| formula | symmetry | theory | DMFT fractional weight of one magnetic ion species in the states at the poorer gap edge [%] |
|---|---|---|---|
| YTi2O5 | Pmn21 | r2SCAN+DMFT at 600 K | 34 |